Q: What does mBEEF give for CrMo2N (P6_3/mmc, No. 194) (remark: doubtful: it includes the strain energy of another functional's geometry)?
A: The energy of formation is 0.18 eV/atom.

Task: estimate the r2SCAN result for Sn3SiO8 (I-42m).
Answer: energy of formation -1.97 eV/atom

Task: estimate the r2SCAN result for Cs4Sb3Tl (Pmm2, No. 25).
Answer: energy of formation -0.52 eV/atom

Task: estimate the r2SCAN result for PbS4Se2Zn5 (P3m1, No. 156).
Answer: energy of formation -0.82 eV/atom

Task: estimate the rMS-RPBEl result for Ce2HfN2S2 (I4/mmm, No. 139) (remark: doubtful: it includes the strain energy of another functional's geometry).
Answer: energy of formation -1.69 eV/atom

Q: What does r2SCAN+rVV10 give for Sb2O3 (P21/c) (remark: doubtful: it includes the strain energy of another functional's geometry)?
A: The energy of formation is -1.48 eV/atom.
When Sb2O3 (phase not stated) is measured, the formation enthalpy is -708.8 kJ/mol (298 K).

Q: What does r2SCAN give for AgIn3Ni8 (R3m, No. 160)?
A: The energy of formation is 0.02 eV/atom.

Q: What does RPA@PBEsol give for MnPtS2 (R-3m) (spins ferromagnetic) (remark: doubtful: it includes the strain energy of another functional's geometry)?
A: The energy of formation is -0.46 eV/atom.

Task: estimate the LDA result for C14H18Br2At2N2 (P-1, No. 2) (remark: doubtful: it includes the strain energy of another functional's geometry).
Answer: energy of formation -0.18 eV/atom

Task: estimate the HSE06 result for AlBiHK (P3m1, No. 156).
Answer: energy of formation -0.33 eV/atom

Q: What does LDA give for brannerite-type O6V2Zn?
A: The energy of formation is -2.54 eV/atom.

Task: estimate the MACE-MPA-0 (machine-learned potential) result for Cu2NaSe4V (P-42m, No. 111).
Answer: energy of formation -0.63 eV/atom

Task: estimate the HSE06 result for AuCu4Sn (C2, No. 5).
Answer: energy of formation -0.05 eV/atom

Q: What does r2SCAN+rVV10 give for BaHf2O6Sr (Fm-3m, No. 225)?
A: The energy of formation is -3.70 eV/atom.

Task: estimate the HSE06 result for Pb7STe6 (R-3m, No. 166) (remark: doubtful: it includes the strain energy of another functional's geometry).
Answer: energy of formation -0.47 eV/atom

Q: What does PBEsol give for ordered Ge1.75Si0.25C (P3m1, No. 156)?
A: The energy of formation is 0.57 eV/atom.